Simulation summary

When TiSi(210) slab, Si/Ti-terminated, with Si substituted for one Ti atom 0.8 Å below the surface (axes b < c < a) is calculated with rev-vdW-DF2 (remark: this method missed its lab check on pure metals), the substitution energy (Si taken from solid Si, Ti returned to solid Ti) is 2.77 eV and the segregation energy (from the like site 5.1 Å deep, negative if this site is favored) is -1.11 eV.
We ran r²SCAN ΔSCF on r²SCAN+rVV10 geometries on a Fe atom (in FeHO; bonded to O, and to 2 O of the surface) of the adsorbed product of the step O-Fe(C5H5)* + H2O → O-Fe(OH)* + CpH (earlier: FeCp2 binds at O-H and loses Cp as CpH) on OH-terminated α-cristobalite SiO2(101) bearing 4.9 single Si–OH groups per square nanometer (coverage 0.61 per nm²) (remark: not checked against measurements; the product may have lower forms; less sure, as electrons probably drifted into a level that the hole pulls down; about the mean of a spin-split line; functionals disagree widely; less sure for a transition metal in a compound) and found that its core-level Fe 2p3/2 binding-energy shift (relative to Fe bonded to 10 C in gaseous FeCp2) is 2.45 eV and its final-state (screening) part of the Fe 2p3/2 shift (relative to Fe bonded to 10 C in gaseous FeCp2) is 1.02 eV.
When rock salt ZnO with Se on 4.17% of the anion sites (stress-free, Zn48O46Se2 cell) is calculated with r2SCAN meta-GGA (remark: not checked against measurements), the lattice constant a is 4.324 Å.
When the ligand transfer F* + AlF(CH3)2 → CH3* + AlF2(CH3), which hands CH3 to a top Zn atom (originally bonded to 4 F and 1 O) on fluorinated hexagonal wurtzite (P6_3mc) ZnO(10-10) with 11.9 F/nm² (1.34 nm² cell) is calculated with transition-state theory on HSE06-D3(BJ)//r²SCAN+rVV10 (remark: r2SCAN+rVV10 missed its lab check on barriers; a higher saddle may lie on the way; the products lie above the transition state; the surface is metastable, as it has a lower form), the log10 of the rate constant of crossing the barrier in s⁻¹ (from the adsorbed state, 150 °C) is 4.5, the log10 of the rate constant of crossing the barrier in s⁻¹ (from the adsorbed state, 250 °C) is 5.9 and the log10 of the rate constant of crossing the barrier in s⁻¹ (from the adsorbed state, 350 °C) is 6.9.
We ran transition-state theory on r²SCAN+rVV10 on a lone Cu adatom on the Mg-alloyed Al(111) surface, with Mg in 25% of top-layer sites (remark: not checked against measurements; the added element's arrangement is assumed) and found that its rate per path of hopping in the easiest direction (25 °C) is 13 s⁻¹, its rate per path of hopping in the easiest direction (100 °C) is 2500 s⁻¹, its rate per path of hopping in the easiest direction (250 °C) is 1.1e+06 s⁻¹ and its rate per path of hopping in the easiest direction (400 °C) is 3.1e+07 s⁻¹.
We ran RPBE//rev-vdW-DF2 on HCOO adsorbed on the Ir(211) surface with 1.6 preadsorbed acetylacetonate ligands per nm² (1.82 nm² cell, acac: acetylacetonate) (remark: the same calculation in rev-vdW-DF2 missed its lab check on clean surfaces; the layer rearranges into a lower form than its reference; the search may have missed a lower arrangement of the layer) and found that its formation energy (against H2O(g), CH4(g) and H2(g)) is 1.28 eV.
When the oxidative addition Rh(CH2CHCH2)(CO)2(g) + SiHCl3(g) → RhH(CH2CHCH2)(SiCl3)(CO)2(g) is calculated with PW6B95-D3(BJ)//ωB97X-D3(BJ) (remark: the same calculation in ωB97M-V missed its lab check on transition metals' reaction enthalpies; a species has a lower, rearranged form), the reaction enthalpy at 298 K is -32.5 kJ/mol.
When a Zn atom (bonded to 4 O at 1.94 to 2.09 Å) in amorphous In-Ga-Zn oxide (In:Ga:Zn = 2:1:2) (defect-free, quenched sample 5) is calculated with r²SCAN with semicore states (remark: such values missed their lab check; a learned potential made the glass), the quadrupole coupling C_Q of ⁶⁷Zn is 19.6 MHz.
We ran CCSD(T)//ωB97X-D3(BJ) on the gas-phase dissociative electron attachment e⁻ + ScCl3(SMe2) → ScCl3⁻ + Me2S (remark: not checked against measurements) and found that its thermochemical threshold energy at 0 K is -0.33 eV.
We ran r²SCAN ΔSCF on HSE06 geometries on an O atom (bonded to 4 Hf at 2.05 to 2.37 Å; 2.3 Å from the defect's centre; 2.4 Å into the amorphous HfO2 from the interface) at interstitial H (charge -1; 3.5 Å into the amorphous HfO2 from the interface) in a stack of a-HfO2 on a-Al2O3 (remark: atoms' shifts narrowly missed their lab check; one small model of the interface; includes a wider rearrangement of the stack) and found that its core-level O 1s binding-energy shift (relative to the same atom without the defect) is 0.10 eV.
We ran ωB97X-D3(BJ) on the insertion SiBr4(g) + SiF2(g) → SiBr3SiBrF2(g) and found that its Si-Br distance (broken bond, in the product) is 3.67 Å, its Si-Br Mayer bond order (broken bond, in the product) is 0.04, its Si-Si distance (new bond in the product) is 2.31 Å, its Si-Si Mayer bond order (new bond in the product) is 0.90, its Si-Br distance (new bond in the product) is 2.18 Å and its Si-Br Mayer bond order (new bond in the product) is 1.23.
When the reaction Zn* + 2 F* + 2 N2H4(g) → Zn vacancy + ZnF2(N2H4)2(g) at a top Zn atom (originally bonded to 5 F) on ZnF2 (110) (1.65 nm² cell) is calculated with rev-vdW-DF2//r²SCAN+rVV10 (remark: not checked against measurements), the overall reaction energy per atom removed is 1.18 eV.
When an O atom (bonded to 3 Ga; 3.04 Å from the defect) at interstitial H (charge -1; as H on metal; nearest metals Zn at 1.7 Å, Ga at 1.7 Å, Ga at 2.6 Å, Ga at 2.6 Å and Ga at 3.3 Å) in amorphous GaZnO_x (Ga/Zn = 5/1) is calculated with HSE06 on r²SCAN geometries (remark: such values missed their lab check; a learned potential made the glass; usually not the lowest form at this charge), the quadrupole coupling C_Q of ¹⁷O is 6.20 MHz.
When NH3* → NH2* + H* on Cp-precovered Rh(211) (1.7 Cp/nm²) (1.78 nm² cell) is calculated with harmonic transition-state theory on RPBE//rev-vdW-DF2 (remark: the search may have missed a lower arrangement of the layer), the log10 of the forward rate constant in s⁻¹ (200 °C) is 4.0, the log10 of the forward rate constant in s⁻¹ (300 °C) is 5.4, the log10 of the forward rate constant in s⁻¹ (400 °C) is 6.4 and the log10 of the backward rate constant in s⁻¹ (300 °C, per site at unit coverages) is 1.7.
When a P vacancy near the interface between Al2O3 and In-terminated InP(001) (1.9 Å into the InP from interface 2, the lower cation-terminated (001) face of InP against Al2O3, at a site bonded to 4 In) is calculated with HSE06 hybrid DFT (remark: one site in one model; a metastable level; the defect moves or rebonds away from this site; includes a wider rearrangement of the stack; this method missed its lab check; includes rebonding), the mass-weighted displacement ΔQ between the charge states (+2/+1) is 17.8 amu^½ Å.
When a surface Zr atom (bonded to 6 O, and to Cl of the adsorbate; 1.6 Å below the adsorbate-free surface's top heavy atom; one of 2 alike) beside intact adsorbed BCl3 on hydroxylated monoclinic ZrO2(-111), with 4.5 bridging OH per nm² (coverage 0.75 per nm²) is calculated with PBEsol ΔSCF on r²SCAN+rVV10 geometries (remark: its lab check passed, but had no case like this; a bond of the surface opens; less sure for a transition metal in a compound), the core-level Zr 3d5/2 binding-energy shift (relative to the substrate's own line) is 0.19 eV.